[PBE+D3(BJ)] tantalum tungsten sulfide TaWS₄ (Pmma), 2D form, 2 layers: average nearest-neighbor distance ⟨dNN⟩ = 2.424 Å, thickness between the outermost atoms = 9.155 Å, average layer-to-layer distance = 6.006 Å
[GGA-PBE] wurtzite GaP (P63mc), (10-10) surface, 10.1 Å film: average nearest-neighbor distance ⟨dNN⟩ = 2.341 Å, geometric slab thickness excluding atomic radii = 8.293 Å, shortest interatomic distance d_min = 2.275 Å
[GGA-PBE] lithium nickel oxide LiNiO₂ (I4₁/amd), (001) surface plane, 6.3 Å film: average nearest-neighbor distance ⟨dNN⟩ = 1.940 Å, geometric slab thickness excluding atomic radii = 4.696 Å, shortest interatomic distance d_min = 1.889 Å
[GGA-PBEsol] SnAl₂ intermetallic (P6₂22), (0001) surface plane, 13.0 Å film: average nearest-neighbor distance ⟨dNN⟩ = 2.873 Å, geometric slab thickness excluding atomic radii = 10.70 Å, shortest interatomic distance d_min = 2.819 Å
[GGA-PBEsol] titanium platinum nickel germanide Ti₂PtNiGe₂ (R3m), (112̄0) surface plane, 6.1 Å film: average nearest-neighbor distance ⟨dNN⟩ = 2.386 Å, geometric slab thickness excluding atomic radii = 4.112 Å, shortest interatomic distance d_min = 2.328 Å
[GGA-PBEsol] MgAl₅ intermetallic (C2/m), (010) surface plane, 7.3 Å film: average nearest-neighbor distance ⟨dNN⟩ = 2.790 Å, geometric slab thickness excluding atomic radii = 6.156 Å, shortest interatomic distance d_min = 2.745 Å
[LDA] NiPt intermetallic (R3̄m), (112̄0) surface plane, 5.3 Å film: average nearest-neighbor distance ⟨dNN⟩ = 2.468 Å, geometric slab thickness excluding atomic radii = 3.937 Å, shortest interatomic distance d_min = 2.434 Å
[GGA-PBEsol] molybdenum chromium nitride Mo₃CrN₄ (P3̄m1), (101̄0) surface plane, 12.2 Å film (remark: doubtful): average nearest-neighbor distance ⟨dNN⟩ = 2.066 Å, geometric slab thickness excluding atomic radii = 11.18 Å, shortest interatomic distance d_min = 1.890 Å
[GGA-PBEsol] D0c Pt₃Al, (101) surface plane, 6.7 Å film: average nearest-neighbor distance ⟨dNN⟩ = 2.637 Å, geometric slab thickness excluding atomic radii = 4.589 Å, shortest interatomic distance d_min = 2.602 Å
[GGA-PBE] silver gold cadmium antimonide AgAuCd₂Sb₂ (R3m), (112̄0) surface plane, 9.4 Å film: average nearest-neighbor distance ⟨dNN⟩ = 2.842 Å, geometric slab thickness excluding atomic radii = 7.218 Å, shortest interatomic distance d_min = 2.795 Å
[GGA-PBEsol] Ga2Al3P4As (R3m), (11-20) surface, 3.9 Å film: average nearest-neighbor distance ⟨dNN⟩ = 2.304 Å, geometric slab thickness excluding atomic radii = 2.612 Å, shortest interatomic distance d_min = 2.282 Å
[GGA-PBE] TaMoO4 (P21/c), (001) surface, 5.0 Å film: average nearest-neighbor distance ⟨dNN⟩ = 1.923 Å, geometric slab thickness excluding atomic radii = 4.423 Å, shortest interatomic distance d_min = 1.866 Å